Simulation summary

With vdW-DF-C09, we obtain for AgAu5In4Sb4 (P-1) (remark: doubtful: it includes the strain energy of another functional's geometry) an energy of mixing from Au3In2Sb2 and Ag3In2Sb2 in the C2/m structure of 1.827 meV/atom.
With vdW-DF-C09, we obtain for In4AuAg5Sb4 (No. 2) (remark: doubtful: it includes the strain energy of another functional's geometry) an energy of mixing from Au3In2Sb2 and Ag3In2Sb2 in the C2/m structure of -3.654 meV/atom.